Calculated properties

We ran RPBE on substitutional Ti on Ru sites at the Σ3 (112)[1-10] STGB in CsCl-structured RuAl (1.15 solute atoms per nm²) (remark: not checked against measurements) and found that its minimum E_seg with respect to an equivalent bulk RuAl site (negative if bound) is -0.76 eV.